Within GGA-PBE, Na₄Ta₂NbBiO₁₂ in I4/mmm, tetragonal (remark: doubtful: the cell and its end members may not have kept one structure) is found to have an energy of mixing from Na2TaNbO6 and Na2TaBiO6 in the P4/mmm structure of -10.65 meV/atom.